With DFT-r2SCAN, we obtain for Mg2PdSn2 (I41/amd) a Pd 4d PDOS at EF (states/eV/Pd atom) of 0.060, a Sn 5s PDOS at EF (states/eV/Sn atom) of 0.051 and a Sn 5p PDOS at EF (states/eV/Sn atom) of 0.25.
Calculations on AgYLa (Cmcm) with DFT-r2SCAN yield a La 5d PDOS at EF (states/eV/La atom) of 1.22, a La 4f PDOS at EF (states/eV/La atom) of 0.11, an Y 4d PDOS at EF (states/eV/Y atom) of 1.02 and an Ag 4d PDOS at EF (states/eV/Ag atom) of 0.062.
Calculations on Pd₄Mg₃Sc (P4/mmm) with DFT-r2SCAN yield a Sc 3d PDOS at EF (states/eV/Sc atom) of 0.55 and a Pd 4d PDOS at EF (states/eV/Pd atom) of 0.14.
With DFT-r2SCAN, we obtain for Sn₄Ga₃InBa₂ (P4̄m2) a Sn 5p PDOS at EF (states/eV/Sn atom) of 0.30.
Calculations on Ta5VRh2 (P-4m2) with DFT-r2SCAN yield a Ta 5d PDOS at EF (states/eV/Ta atom) of 0.34, a V 3d PDOS at EF (states/eV/V atom) of 0.81 and a Rh 4d PDOS at EF (states/eV/Rh atom) of 0.28.
With DFT-r2SCAN, we obtain for ZrGe₃ (Cmcm) a Zr 4d PDOS at EF (states/eV/Zr atom) of 0.38, a Ge 4s PDOS at EF (states/eV/Ge atom) of 0.038 and a Ge 4p PDOS at EF (states/eV/Ge atom) of 0.14.
Calculations on Ag₄Cu (C2/m) with DFT-r2SCAN yield a Cu 3d PDOS at EF (states/eV/Cu atom) of 0.089 and an Ag 4d PDOS at EF (states/eV/Ag atom) of 0.039.
With DFT-r2SCAN, we obtain for Cd₂NaRb₃F₉ (P3̄m1) a Cd 4d PDOS at EF (states/eV/Cd atom) of 0.33 and a F 2p PDOS at EF (states/eV/F atom) of 0.27.
With DFT-r2SCAN, we obtain for zirconium monosulfide (ZrS) (P4/nmm) a Zr 4d PDOS at EF (states/eV/Zr atom) of 1.12 and a S 3p PDOS at EF (states/eV/S atom) of 0.11.
Calculations on Ga₅FeSc₃ (Amm2) with DFT-r2SCAN yield a Sc 3d PDOS at EF (states/eV/Sc atom) of 0.56, a Fe 3d PDOS at EF (states/eV/Fe atom) of 1.09, a Ga 4s PDOS at EF (states/eV/Ga atom) of 0.016 and a Ga 4p PDOS at EF (states/eV/Ga atom) of 0.15.
Calculations on Pd₁₂Y₄Si (Im3̄m) with DFT-r2SCAN yield an Y 4d PDOS at EF (states/eV/Y atom) of 0.10, a Pd 4d PDOS at EF (states/eV/Pd atom) of 0.091 and a Si 3p PDOS at EF (states/eV/Si atom) of 0.49.
With DFT-r2SCAN, we obtain for Mg2PdSn (P4/mmm) a Pd 4d PDOS at EF (states/eV/Pd atom) of 0.14, a Sn 5s PDOS at EF (states/eV/Sn atom) of 0.081 and a Sn 5p PDOS at EF (states/eV/Sn atom) of 0.35.